First-principles data

When KNaBa₂Br₆ (potassium sodium barium bromide) (No. 146) is calculated with HSE06+BSE, the n at 589 nm including e–h interaction is 1.865.
When Bi₂Ca₃MgN₂Zn₂ (No. 6) is calculated with r²SCAN+D4, the computed bandgap is 0.0 eV.
We ran HSE06 on HfZr2Ni4Ge4 (Immm) (+1% uniaxial strain along [100], other dimensions held) and found that its DOS within ~0.4 eV of E_F is 0.300 states/eV per atom, its strain energy per atom is 1.345 meV/atom and its uniaxial stress (+ tensile, − compressive) is 2.861 GPa.
When PdSn (P6/mmm) is calculated with PBEsol+DMFT, the largest long-lived d-shell local moment in the paramagnetic state is 0.009 μB, the largest equal-time local magnetic moment of any d shell is 0.686 μB and the quasiparticle mass renormalisation is 1.012.
When Ag2CuIn2 (I4/mmm) is calculated with SevenNet-0 (machine-learned potential), the atomic volume is 20 A^3/atom.
When As₂CsMg₄Sb (No. 123) ((100) plane strained biaxially by +2%) is calculated with PBEsol, the directionally averaged hole effective mass (harmonic mean) is 0.339 m₀, the strain energy per atom is 3.631 meV/atom and the direction-averaged in-plane stress σ_ip (positive for tension) is 1.130 GPa.
We ran HSE06 on NbSnPtS6 (R3) and found that its computed bandgap is 0.0 eV.
When CdBe₂ZnS₄ (cadmium beryllium zinc sulfide) (No. 156) is calculated with SevenNet-l3i5 (machine-learned potential), the B_0 is 75 GPa.
When the Hf-Pd-Zn compound Hf₂PdZn (No. 225) is calculated with PBEsol, the B_0 is 145 GPa.
We ran LDA on the Mn-Cu-Co-Sn compound MnCuCo₄Sn₂ (No. 123) (+1.5% (001) biaxial strain, out-of-plane dimension fixed) and found that its DOS within ~0.4 eV of E_F is 1.065 states/eV per atom, its spin polarisation in the vicinity of the Fermi level is -11.90 % and its largest atomic spin magnetic moment is 2.911 μB.
We ran LDA on the Mg-Zr-Mo compound MgZr₂Mo (No. 123) and found that its DOS within ~0.2 eV of E_F is 0.973 states/eV per atom and its mean Fermi velocity ⟨v_F⟩ is 3.190 10⁵ m/s.
When the Mn-Fe-Co compound Mn₂Fe₅Co (No. 99) is calculated with r2SCAN, the DOS within ~0.2 eV of E_F is 0.748 states/eV per atom, the spin polarisation in the vicinity of the Fermi level is -48.87 % and the largest atomic spin magnetic moment is 3.163 μB.
We ran PET-MAD-S 1.6 (machine-learned potential) on TiNbV₂N₄ (titanium niobium vanadium nitride) (No. 123) ((110) plane strained biaxially by +1%) and found that its strain energy per atom is 3.735 meV/atom and its direction-averaged in-plane stress σ_ip (positive for tension) is 6.134 GPa.
We ran r2SCAN on Ca₂NiN₂ (calcium nickel nitride) (No. 12) (-1% [010] uniaxial strain) and found that its lattice parameter a is 10.75 Å, its cell parameter along the b axis is 4.866 Å, its lattice parameter c is 6.843 Å, its mass per unit volume is 3.695 g/cc, its mean NN distance is 2.044 Å and its minimum distance from Ni to its nearest neighbors is 1.819 Å.
We ran PET-OMat-S (machine-learned potential) on the Fe-Co-Pd-Ir compound Fe₃CoPdIr (No. 156) and found that its elastic stiffness c44 is 40.86 GPa, its VRH Poisson's ratio is 0.405, its polycrystalline longitudinal sound velocity is 4.373 km s⁻¹, its transverse elastic wave velocity in the polycrystal is 1.744 km s⁻¹ and its Debye characteristic temperature from elastic data is 249.8 K.
We ran LDA on VNbGe₂ (vanadium niobium germanide) (No. 187) (under an applied pressure of 5 GPa) and found that its DOS within ~0.2 eV of E_F is 1.054 states/eV per atom, its mean Fermi velocity ⟨v_F⟩ is 2.328 10⁵ m/s, its spin polarisation in the vicinity of the Fermi level is 50.52 % and its largest atomic spin magnetic moment is 1.480 μB.